Computed values

- In2Al3P2As3 [Cm], neutral As-on-In antisite (next to 3 As and 1 P), 30-atom cell, from the pure elements: LDA formation energy 1.57 eV
- Ti<sub>4</sub>O<sub>5</sub>(100) surface [I4/m], film thickness 9.9 Å: r²SCAN+D3(BJ)-ATM work function 2.35 eV
- LaPd<sub>2</sub>Sb<sub>2</sub>(100) surface [P4/nmm], film thickness 7.1 Å: r²SCAN+rVV10 mean density of states in a window of roughly ±0.2 eV centred on E<sub>F</sub> 0.513 states/eV per atom
- ZnS(001) surface [P4<sub>2</sub>/mnm], film thickness 3.8 Å: HSE06@PBE CBM depth below vacuum 2.93 eV; vs experiment: ZnS (phase not stated): electron affinity = 3.9 eV (300 K)
- orthorhombic GeS [Pnma], sheet, 1 layer: rev-vdW-DF2 cleavage energy 0.50 J/m^2
- double perovskite Ba<sub>2</sub>LiOsO<sub>6</sub>(110) surface, film thickness 5.7 Å: PET-OMAD-S (machine-learned potential) surface formation energy 0.68 J/m^2
- Mg<sub>3</sub>SbAs [Cmme]: SCAN calculated energy gap 0.00 eV
- beta-Si3N4 [P63/m], (0001) surface, 4.4 Å film: r2SCAN (remark: doubtful: it includes the strain energy of another functional's geometry) surface formation energy 3.18 J/m^2; vs experiment: Si3N4 (phase not stated): mean surface energy = 1.8 J/m² (clean powder surface)
- PtZnSn<sub>2</sub>(10-10) surface [P-3m1], film thickness 15.2 Å: PET-OMAD-S (machine-learned potential) surface formation energy 0.83 J/m^2
- Mg<sub>2</sub>In [P-62m]: PBEsol length of lattice vector a 8.263 Å, cell parameter along the c axis 3.416 Å; vs experiment: a = 8.27, c = 3.42 Å (Fe2P type)
- TaSiC<sub>2</sub>(11-20) surface [P3m1], film thickness 4.8 Å: PBEsol mean NN distance 1.886 Å, geometric slab thickness excluding atomic radii 3.343 Å, shortest interatomic contact 1.806 Å
- Hg<sub>2</sub>ZnTe<sub>3</sub>, film, in (010) orientation,, roughly 13 Å in thickness, a {110} face of the cubic parent, outermost tellurium substituted with sulfur: LDA ionization energy 5.24 eV